Simulation summary

A neutral P-on-In antisite (site 1 of 2) in InGaP2 (P-4m2) (32-atom cell, from the pure elements) was studied in r2SCAN+D3(BJ)-ATM (remark: doubtful: the cell, or its vacuum, may be too small for this result), where its defect formation energy equals 2.5 eV. a (101)-oriented CoPd4Al5 surface (P4/mmm) (5.8 Å film) was studied in PBEsol, where its work function equals 4.3 eV. A neutral titanium vacancy (VTi) (site 2 of 3) in Ti5Hf2C2N5 (C2/m) (42-atom cell, from the pure elements) was studied in r2SCAN+SOC (remark: doubtful: it includes the strain energy of another functional's geometry), where its defect formation energy equals 3.9 eV. a (100)-oriented Ti4NbN4 surface (I4/m) (10.0 Å film) was studied in HSE03, where its calculated band gap equals 0.0 eV. a (010)-oriented MnFe3PtNi3 surface (Imm2) (9.0 Å film) was studied in r2SCAN, where its net moment equals 2.0 μB per atom. Within WC, Ba substituting for La (14-fold site) in La3GaAl3 (P-1) (1 in 12) (remark: doubtful: the cells may differ in a second way, such as a distortion that only some of them made, so their differences needn't come from the stated change) is found to have a density of states within about 0.4 eV of the Fermi level of 0.896 states/eV per atom. Sc4SiGe3O14 (R-3m) was studied in OFR2, where its onset of strong absorption (10 per μm) equals 4.691 eV, its reflectance at 589 nm equals 14.38 %, its refractive index at 589 nm equals 2.221, its extinction coefficient at 589 nm equals 0.000, its refractive index at 193 nm equals 2.383 and its extinction coefficient at 193 nm equals 1.194. Sr4Zn3SF13 (P-62m) (middle pair) was studied in PBEsol, where its calculated widest gap near the Fermi level equals 3.424 eV and its calculated gap between filled and empty levels equals 0.000 eV. Within PBEsol, HfZr2Fe9 (R-3m) is found to have an energy of formation of -0.2 eV per atom. Within HSEsol+SOC, RbLi2InCl6 (R-3) is found to have a calculated band gap of 5.3 eV. Within r2SCAN, the (10-10) surface of ScAl5N6 (P31m) (4.8 Å film) is found to have an ionization potential of 5.8 eV. Within PET-MAD-S 1.6 (machine-learned potential), Ba2CaMgCd2P2As2 (Cm) is found to have a volume of 26 Å³ per atom. Ga2TeS (C2/m) was studied in PET-OMAD-S+D3(BJ) (machine-learned potential), where its bulk modulus equals 36 GPa. Within HSE06+D3(BJ), TaW3Se8 (Imm2) is found to have a density of states within about 0.4 eV of the Fermi level of 0.206 states/eV per atom. Within WC, Cr substituting for Ta in Ba2BiTaO6 (R-3) (1 in 4) is found to have a net spin moment of the cell of 1.008 μB and a largest spin moment on one atom of 1.132 μB. Fe3Ge (Cmcm) was studied in PBEsol+DMFT, where its largest lasting moment of a d shell in the paramagnet equals 1.385 μB, its largest instantaneous moment of a d shell equals 2.138 μB and its mass enhancement of the quasiparticles equals 3.430.